H interstitial in a stack of monoclinic HfO2(010) between two TiN(001) electrodes with 7.5 more O per nm², 2.1 Å from the outermost atomic plane of the electrode at interface 1, 9.4×10¹³ cm⁻²
functional: LAK
remark: one site in one model; not checked against measurements
formation energy with the electron reservoir at the electrode Fermi level and H2 molecules as the atomic reservoir: -0.33 eV